compound & space group & case & method & remark & result \\
\hline
CaMnCl₆ & C2, No. 5 & - & r²SCAN & - & largest spin moment on one atom 2.994 μB \\
Nb2Pd & Fmmm & Ti substituting for Nb, 1 in 18 & HISS & - & density of states within about 0.4 eV of the Fermi level 0.605 states/eV per atom \\
PdCoO₂ delafossite & - & Si_O, substituted fraction x = 1/14 & PBEsol & - & substitution energy 4.08 eV \\
Ca₂YGa₆ & P6/mmm, No. 191 & - & LDA & doubtful & density of states within about 0.2 eV of the Fermi level 0.480 states/eV per atom \\
SiBi₃O₇ & P6₃, No. 173 & neutral V_Si, supercell size: 44 atoms & HISS & - & density of states within about 0.4 eV of the Fermi level 0.000 states/eV per atom \\
Mg₂Pd₄Sn₃ & C2/m, No. 12 & - & r²SCAN & - & shortest distance between two atoms 2.708 Å \\
ditantalum carbide & P-31m, No. 162 & - & r²SCAN & - & density of states within about 0.2 eV of the Fermi level 0.329 states/eV per atom \\
Sn₅BiSe₆ & C2/m, No. 12 & (010) facet, 6.2 Å thick & LDA & doubtful: it includes the strain energy of another functional's geometry & surface energy 0.56 J/m2 \\
Ni₄ZnO₅ & C2/m, No. 12 & - & HSE06 & not the ground state & largest spin moment on one atom 1.745 μB \\
PdCo₂Ge₂ & P4/mbm, No. 127 & (101) facet, 8.8 Å thick & PBEsol & - & density of states within about 0.2 eV of the Fermi level 0.791 states/eV per atom; spin polarisation near the Fermi level -19.55 %; largest spin moment on one atom 1.169 μB \\
Pb₂SnSe₂Te & P-3m1, No. 164 & Cl_Te, substituted fraction x = 1/4 & r²SCAN & - & substitution energy -0.53 eV \\
Sr₂B₂S₅ & P1, No. 1 & P_S (site 5 of 5), substituted fraction x = 1/20 & BEEF-vdW & - & net spin moment of the cell 1 μB; largest spin moment on one atom 0.337 μB \\
Al₂Cu & P2₁/m, No. 11 & (010) facet, 7.0 Å thick & PBEsol & - & surface energy 1.17 J/m2 \\
Ga₂AlPAs₂ & C2, No. 5 & Ge_Ga (next to 3 As and 1 P), substituted fraction x = 1/12 & vdW-DF2 & - & calculated widest gap near the Fermi level 0.640 eV; calculated gap between filled and empty levels 0.000 eV \\
Sr₂IrCu₃Ga₄ & P-4m2, No. 115 & neutral Cu_Ga (site 3 of 3), supercell size: 30 atoms & PBEsol & - & density of states within about 0.4 eV of the Fermi level 0.488 states/eV per atom \\
Be3HgTeS3 & R3m & - & HSE06 & - & bulk modulus 73 GPa \\
K₂CdSnS₄ & I-4, No. 82 & (100) facet, 10.9 Å thick & HSE06 & - & calculated smallest direct gap 2.917 eV \\
Cu₁₅In₄ & P4/mmm, No. 123 & Pb_In (site 1 of 2), 25% Pb-doped & r2SCAN+rVV10 & - & density of states within about 0.4 eV of the Fermi level 0.304 states/eV per atom \\
In₂V₂O₇ & C2/m, No. 12 & (110) facet, 15.4 Å thick & vdW-DF-cx & - & calculated band gap 0.18 eV \\
Ti3Pd5 & P4/mmm & Cd substituting for Pd (next to 5 Pd and 5 Ti), 20% Cd & r2SCAN+SOC & - & density of states within about 0.4 eV of the Fermi level 0.829 states/eV per atom \\
tungsten(IV) telluride & - & Se_Te in a sheet, 12.5% Se-doped & HSE06 & - & height between the outermost atoms 3.661 Å; mean distance from the doped site to its 3 nearest neighbours 2.534 Å; change in area per atom -1.730 % \\
Ti6NO2 & P-31m & neutral B interstitial, 27-atom cell & r²SCAN & - & density of states within about 0.4 eV of the Fermi level 0.514 states/eV per atom \\
YW₄O₁₂ & I4/mmm, No. 139 & neutral Yᵢ, supercell size: 34 atoms & r²SCAN & - & largest shift of a host atom 0.156 Å \\
Zr3Zn3N & Fd-3m & Cd substituting for Zr, 1 in 12 & r2SCAN+SOC & - & substitution energy 2.18 eV \\
BiTe₂Br₄ & P-1, No. 2 & 2D form, 2-layer & HISS+SOC & - & calculated smallest direct gap 1.688 eV \\
ScInS₃ & Cc, No. 9 & Cl_S (next to 2 In and 1 Sc), substituted fraction x = 1/18 & HSE06+D3(BJ) & doubtful: it includes the strain energy of another functional's geometry & substitution energy 0.88 eV \\
ordered In₀.₅Ga₀.₅P & Cm, No. 8 & (010) facet, 10.0 Å thick & LDA & - & electron affinity 4.43 eV \\
Ag₃Cu & P-6m2, No. 187 & (11-20) facet, 8.4 Å thick & EAM (force field) & - & surface energy 1.02 J/m2 \\
In₅Sn & R32, No. 155 & (10-10) facet, 8.2 Å thick & HSE06 & doubtful & density of states within about 0.2 eV of the Fermi level 0.399 states/eV per atom \\
Sr₃BeN₂O & P4/mmm, No. 123 & - & MACE-MPA-0 (machine-learned potential) & - & shear modulus (Hill average) 38.88 GPa; Young's modulus (Hill average) 99.93 GPa; elastic constant C11 146.8 GPa; elastic constant C12 40.80 GPa; elastic constant C13 43.63 GPa; elastic constant C33 148.6 GPa \\
KIrSe2 & R-3m & (11-20) surface, 5.8 Å film & PET-OMAD-S (machine-learned potential) & - & surface energy 0.85 J/m2 \\
ordered Mg₀.₂₅Zn₀.₇₅Rh & R-3m, No. 166 & (11-20) facet, 6.4 Å thick & HSE06 & doubtful: it includes the strain energy of another functional's geometry & surface energy 1.79 J/m2 \\